DFT results

Calculations on the complex formed by a carbon dopant on an oxygen site and a fluorine dopant on an oxygen site (CO–FO) in monoclinic hafnia (charge-state-specific ground-state geometry) with HSE (remark: not checked against measurements) yield a relaxation volume of the defect with charge -1, electron chemical potential at the VBM of 6.9 Å3, a relaxation volume ΔV_rel of the -1 charge state, Fermi energy at the conduction band edge of 6.9 Å3, a biaxial strain coefficient of the formation energy ((001) plane, tensile strain positive) in charge state -1, Fermi energy at the valence-band maximum of -128 meV/% and a dE^f/dε under [100] uniaxial tension, charge state -1, EF = EV of -96 meV/%. With DD-r2SCAN, we obtain for the complex formed by a zirconium dopant on an aluminum site and a nitrogen vacancy defect (ZrAl–VN) in aluminum nitride (charge-state-specific ground-state geometry) (remark: not checked against measurements) a relaxation volume of the defect with charge -1, electron chemical potential at the VBM of 7.6 Å3, a relaxation volume ΔV_rel of the -1 charge state, Fermi energy at the conduction band edge of 0.6 Å3, a biaxial strain coefficient of the formation energy ((001) plane, tensile strain positive) in charge state -1, Fermi energy at the valence-band maximum of -277 meV/%, a rate of change of the formation energy with uniaxial-stress tensile strain along [100], q = -1, Fermi energy at the valence band edge, lowest value over orientations of -134 meV/% and a strain coefficient of the formation energy (tension positive) for uniaxial loading along [100] with free lateral relaxation, most positive over orientations, charge -1, Fermi level at EV of -81 meV/%. With r²SCAN, we obtain for substitutional cobalt (CoSi) in silicon (charge-state-specific ground-state geometry) a relaxation volume of the defect with charge -2, electron chemical potential at the VBM of -4.5 Å3, a relaxation volume ΔV_rel of the -2 charge state, Fermi energy at the conduction band edge of 1.2 Å3, a biaxial strain coefficient of the formation energy ((001) plane, tensile strain positive) in charge state -2, Fermi energy at the valence-band maximum of 34 meV/% and a dE^f/dε under [110] uniaxial tension, charge state -2, EF = EV of 16 meV/%. Calculations on a fluorine dopant on an oxygen site (FO) in sinoite (disilicon dinitride oxide) (charge-state-specific ground-state geometry) with DD-r2SCAN (remark: not checked against measurements) yield a relaxation volume of the defect with charge +1, electron chemical potential at the VBM of -1.2 Å3, a relaxation volume ΔV_rel of the +1 charge state, Fermi energy at the conduction band edge of 8.9 Å3, a biaxial strain coefficient of the formation energy ((001) plane, tensile strain positive) in charge state +1, Fermi energy at the valence-band maximum of 42 meV/% and a dE^f/dε under [100] uniaxial tension, charge state +1, EF = EV of 58 meV/%.